Simulation summary

compound & method & maximum Stoner factor \\
\hline
MnP-type SV & linear response in LDA & 0.76 \\